Calculated properties

compound & space group & system & method & result \\
\hline
trigonal Ge$_{3}$Si & P3m1, #156 & +1% biaxial strain in the (0001) plane & AM05 & strain energy E$_{s}$ 2.437 meV/atom; ⟨σ$_{∥}$⟩ (tension positive) 1.762 GPa \\
YV2Ga2 & I4/mmm & at 5 GPa & HISS & D(E) averaged from about 0.2 eV below to about 0.2 eV above E$_{F}$ 0.684 states/eV per atom \\
tetragonal Ta$_{4}$WRu & P4/mmm, #123 & - & PBEsol & in-plane ρλ product 9.246 10⁻¹⁶ Ω m²; c-axis resistivity scaling figure of merit (ρ$_{0λ}$) 17.27 10⁻¹⁶ Ω m²; Poisson's ratio (Hill) 0.343; polycrystalline longitudinal sound velocity 4.650 km/s; transverse acoustic velocity v$_{T}$ in polycrystalline form 2.271 km/s; Θ$_{D}$ (elastic) 298.3 K \\
cubic CaCd$_{2}$In & Fm$\bar{3}$m, #225 & - & PET-OMAD-S (machine-learned potential) & modulus of rigidity (Hill average) 10.79 GPa; E$_{VRH}$ 29.85 GPa; stiffness matrix element C11 46.69 GPa; stiffness matrix element C12 40.64 GPa; stiffness matrix element C44 23.39 GPa; Poisson's ratio (Hill) 0.383 \\